DFT results

LDA run on inverse Heusler Mn2CoSi (space group F-43m), neutral Co vacancy, 32-atom cell (remark: doubtful: the average over energy may be far from the value at the Fermi level itself, and can even change the other way) finished: spin polarization near EF = 52.75 %
PBE run on B2 CoAl (space group Pm-3m), neutral Al(Co) center, cell size N_atoms = 32 finished: spin polarization near EF = 6.07 %, maximum site-projected spin moment = 0.099 μB
PBEsol run on MnFe, (101) film, about 8 Å thick ({111} on the underlying cubic axes), with Co for the outermost Mn (remark: doubtful) finished: spin polarization near EF = 2.78 %, maximum site-projected spin moment = 1.732 μB
PBE run on L10 FePt(110) (space group P4/mmm), 11.4 Å slab (remark: doubtful) finished: spin polarization near EF = -40.13 %
r2SCAN run on FeI2, Ga substituting for Fe in a sheet, under +0.5% of biaxial strain in its plane, 25% Ga (remark: not the ground state) finished: spin polarization near EF = -58.34 %, total spin magnetic moment of the cell = 11.16 μB, maximum site-projected spin moment = 3.447 μB
PBEsol run on Fe2Co2PtNi (space group P4/mmm), (110) surface, 6.1 Å film (remark: doubtful) finished: spin polarization near EF = -66.87 %
LDA (VWN) run on orthorhombic chromium manganese antimonide CrMnSb2 (space group Pnnm), vanadium replacing chromium, 25% V substitution (remark: doubtful: the average over energy may be far from the value at the Fermi level itself, and can even change the other way) finished: spin polarization near EF = -3.21 %
PBE run on trigonal Fe-Pt-Ni compound Fe2PtNi9(0001) (space group P-3m1), 6.2 Å slab (remark: doubtful) finished: spin polarization near EF = -66.60 %
PBEsol run on cubic Fe-Co compound Fe5Co3 (space group Im-3m), Mn(Co) center, substitution level 1/12 finished: spin polarization near EF = -13.16 %, total spin magnetic moment of the cell = 72.38 μB, maximum site-projected spin moment = 2.696 μB
PBE run on B2 FeRh(110), 6.4 Å slab finished: spin polarization near EF = -55.06 %, maximum site-projected spin moment = 3.274 μB
PBE run on awaruite (Ni3Fe), (111) surface, 4.1 Å slab finished: spin polarization near EF = -67.76 %, maximum site-projected spin moment = 2.906 μB
PBEsol run on vanadium tin sulfide VSnS4, 2D sheet finished: spin polarization near EF = 49.38 %, maximum site-projected spin moment = 0.759 μB
revPBE run on rock-salt NiO(001), 8.4 Å slab (remark: not the ground state; doubtful) finished: spin polarization near EF = -1.26 %
r2SCAN+rVV10 run on cubic CoZrF6 (space group Fm-3m), Sc(Zr) center, substitution level 1/4 finished: spin polarization near EF = -100 %, total spin magnetic moment of the cell = 13 μB, maximum site-projected spin moment = 2.813 μB
PBEsol run on Heusler TiFe2Sn (space group Fm-3m), Co substituting for Fe, 12.5% Co (remark: doubtful: the average over energy may be far from the value at the Fermi level itself, and can even change the other way) finished: spin polarization near EF = 11.50 %
PBEsol run on cubic nickel palladium aluminum oxide NiPdAl4O8 (space group F-43m) finished: spin polarization near EF = -19.42 %
PBEsol run on cubic Hf-Co compound HfCo2 (space group Fd-3m) (remark: doubtful) finished: spin polarization near EF = -30.25 %